LaRhTe (F-43m)
functional: OFR2
heat of formation: -1.20 eV/atom